HSE run on InGaZnO4 (P2/m), vacancy of Zn next to a vacancy of Zn, Ga and Zn ordered in rows, charge -1, spin 1/2, about C1 symmetry, nucleus: In with 6 O at 2.07 to 2.30 Å, 3.9 Å from the atom with the most spin (remark: the isotropic part lacks core polarization) finished: isotropic ¹¹⁵In hyperfine coupling a = -4.91 MHz, axial ¹¹⁵In hyperfine coupling b (A∥ = a + 2b) = 0.22 MHz
HSE run on cubic In2O3, In-site Li, charge -1, spin 1/2, on the In site with 6 O at a mean 2.19 Å, about C1 symmetry, nucleus: In with 6 O at 2.11 to 2.20 Å, 2.17 Å from the atom with the most spin (remark: this charge is never the stable one; the isotropic part lacks core polarization) finished: isotropic ¹¹⁵In hyperfine coupling a = -110 MHz, axial ¹¹⁵In hyperfine coupling b (A∥ = a + 2b) = -3.22 MHz